DFT results

## 2H-molybdenum disulfide, O–Nb complex (OS–NbMo), 2H polytype, at the measured lattice, charge -1
DFT-r2SCAN results
Bader charge of S (one atom 2.4 Å from the defect's centre): -0.69 e
Bader charge of Mo (mean over 2 atoms 2.4 Å from the defect's centre): 1.37 e
Bader charge of S (mean over 2 atoms 2.7 Å from the defect's centre): -0.72 e
Bader charge of S (mean over 2 atoms 3.2 Å from the defect's centre): -0.71 e
Bader charge of Mo (mean over 2 atoms 3.4 Å from the defect's centre): 1.23 e
Bader charge of S (mean over 2 atoms 3.4 Å from the defect's centre): -0.65 e